GGA-PBE run on tetragonal ordered CaTe0.5Se0.5 (No. 123) finished: E_mix (ref. CaSe and CaTe, both Fm-3m) = 32.95 meV per atom